- monoclinic BaCaCrF$_{7}$ [#13]: r²SCAN+U minimum Cr–F interatomic distance 1.87 Å, minimum Ca–F interatomic distance 2.23 Å, minimum Ba–F interatomic distance 2.58 Å
- BaCa2As2 [P-3m1]: r²SCAN+rVV10 minimum Ca–As interatomic distance 2.93 Å, minimum Ba–As interatomic distance 3.46 Å
- rhombohedral Ba$_{3}$SrBiO$_{6}$ [#148]: r2SCAN meta-GGA minimum Bi–O interatomic distance 2.14 Å, minimum Sr–O interatomic distance 2.50 Å, minimum Ba–O interatomic distance 2.57 Å
- TlFe2S3 [P21/m]: r2SCAN meta-GGA minimum Fe–S interatomic distance 2.21 Å, minimum Tl–S interatomic distance 3.24 Å
- SrO2 [P42/mnm]: r2SCAN meta-GGA first-neighbor distance r(O–O) 1.46 Å, minimum Sr–O interatomic distance 2.34 Å
- monoclinic I$_{2}$O$_{5}$ (iodine pentoxide) [#14]: r²SCAN+rVV10 minimum I–O interatomic distance 1.78 Å
- cubic UNi$_{4}$In [#216]: r2SCAN meta-GGA first-neighbor distance r(Ni–Ni) 2.45 Å, minimum Ni–In interatomic distance 2.90 Å, minimum U–Ni interatomic distance 2.91 Å
- YCuZnAs₂ [#156]: r2SCAN meta-GGA minimum Cu–As interatomic distance 2.47 Å, minimum Zn–As interatomic distance 2.47 Å, minimum Y–As interatomic distance 2.85 Å
- Gd2O2Te [I4/mmm]: r2SCAN meta-GGA minimum Gd–O interatomic distance 2.28 Å, minimum Gd–Te interatomic distance 3.46 Å
- Hg(HF)2(AsF6)2 [P-1]: r²SCAN+rVV10 minimum H–F interatomic distance 0.96 Å, minimum As–F interatomic distance 1.70 Å, minimum Hg–F interatomic distance 2.28 Å
- K2PtI4Cl2 [C2/m]: r²SCAN+rVV10 minimum Pt–Cl interatomic distance 2.35 Å, minimum Pt–I interatomic distance 2.68 Å, minimum K–Cl interatomic distance 3.18 Å
- orthorhombic Ga$_{4}$BiAs$_{3}$ [#38]: r²SCAN+rVV10 minimum Ga–As interatomic distance 2.43 Å, minimum Ga–Bi interatomic distance 2.62 Å